Simulation summary

Calculations on Pr2BC (C2/m) with r2SCAN+rVV10 yield a bulk modulus B of 49 GPa.
Calculations on Cu3Na2RbAs2 (R-3m) with r²SCAN yield a bulk modulus B of 29 GPa.
With r²SCAN, we obtain for Sr3MgSb2O9 (P-3m1) a bulk modulus B of 145 GPa.
With r2SCAN+rVV10, we obtain for C8H7FO3 (C2) a bulk modulus B of 17 GPa.
With r2SCAN+rVV10, we obtain for AlSr2SiP (P21/m) a bulk modulus B of 40 GPa.
Calculations on IrCuS2 (C2/m) with r²SCAN yield a bulk modulus B of 123 GPa.
With r²SCAN, we obtain for Ru7Sc4Si6 (Im-3m) a bulk modulus B of 183 GPa.
With r²SCAN, we obtain for Zn3Cu2Ti (P4/mmm) a bulk modulus B of 127 GPa.